Compound & Symmetry & Method & Elastic modulus C44 [GPa] \\
\hline
rhombohedral In2Al2SbAs3 & R3m & PET-OMat-S (machine-learned potential) & 22.94 \\